Compound; Space group; Case; Method; Result
SnTi; P6₃/mmc; -; rVV10; atomic volume 22.9 Å3/atom
Mg3IrAu2; P4/mmm; -; DFT (PBEsol); B0 109 GPa
ordered Mg₀.₅Cd₀.₂₅Zn₀.₂₅Te; Cm; -0.75% [010] uniaxial strain; DFT (PBEsol); "lowest q = 0 optical phonon frequency ν_opt (minus sign if imaginary) 32.42 cm^-1; mean high-frequency relative permittivity 7.009; static refractive index n(0) averaged over directions 2.647"
ScInAlN3; P3m1; -1% biaxial strain in the (0001) plane; DFT (r2SCAN); "elastic strain energy 3.800 meV per atom; avg. in-plane stress (+ = tension) -5.372 GPa"